Simulation summary

compound, system, functional, remark, result
*CH3C(C)CHC(C)CH → *CH3C(C)CHC(C)C + *H over Ru(0001), -, r²SCAN+rVV10//rev-vdW-DF2, the same calculation in rev-vdW-DF2 missed its lab check, "ETS − EIS, with the adsorbed reactant as initial state 0.58 eV"
NH3* dissociation to NH2* + H* on Cl/Mo(110) with 8.9 Cl atoms/nm², 1.12 nm² cell, r²SCAN+rVV10//rev-vdW-DF2, "the same calculation in rev-vdW-DF2 missed its lab check on clean surfaces' barriers; the layer rearranges into a higher form than its reference, and a lower one may exist; the barrier may be too high, as the path starts above the reactants' lowest state", "ETS − EIS, with the adsorbed reactant as initial state 1.14 eV; ETS − E(separately adsorbed products) 1.15 eV"